r²SCAN gives Al2Fe10Sm [Immm] a cell volume per atom of 13.7 Å³ per atom.
r²SCAN gives Sc2Mg2BaN4 [C2/m] a cell volume per atom of 14.6 Å³ per atom.
r²SCAN+U predicts that Cu2ZnMnAs2O8 [P-1] has a cell volume per atom of 12.2 Å³ per atom.
r²SCAN+U predicts that IrFe2MnO6 [R-3] has a cell volume per atom of 10.6 Å³ per atom.
r²SCAN gives TaMoMn4 [P63mc] (no spin) a cell volume per atom of 12.5 Å³ per atom.
r²SCAN predicts that HfCa2OS3 [Pnnm] (non-spin-polarized) has a cell volume per atom of 22.1 Å³ per atom.
r²SCAN predicts that Li13Ti15C135 [Cmmm] has a cell volume per atom of 9.4 Å³ per atom.
r²SCAN+U predicts that CsFe3W2O11 [P321] has a cell volume per atom of 16.4 Å³ per atom.
r²SCAN+rVV10 predicts that P3O7 [Pnma] has a cell volume per atom of 11.6 Å³ per atom.
PBEsol gives Pt4Ge [I4/mmm] a cell volume per atom of 15.9 Å³ per atom.
r²SCAN+rVV10 gives FeSc2RuTe6 [Pm] a cell volume per atom of 26.6 Å³ per atom.
r²SCAN predicts that RhCa2Si [P-1] has a cell volume per atom of 23.4 Å³ per atom.